Computed values

formula, theory, remark, activation barrier relative to the adsorbed reactant [eV]
*MoOI3 → *MoOI2 + *I over Mo(321), optB88-vdW//rev-vdW-DF2, "the same calculation in rev-vdW-DF2 missed its lab check; a pose with a barely broken bond is lower; the barrier may be too low, as DFT didn't follow the whole path", 0.05
the reaction CNC(CH3)NCHO* → CNC(CH3)NCO* + H* on Ir(111), optB88-vdW//rev-vdW-DF2, the same calculation in rev-vdW-DF2 missed its lab check, 0.78
*BHCl → *BCl + *H over Rh(211), optB88-vdW//rev-vdW-DF2, the same calculation in rev-vdW-DF2 missed its lab check, 0.03
*CH2CHCH2 → *CH2CCH2 + *H over Ru(0001), optB88-vdW//rev-vdW-DF2, the same calculation in rev-vdW-DF2 missed its lab check, 0.36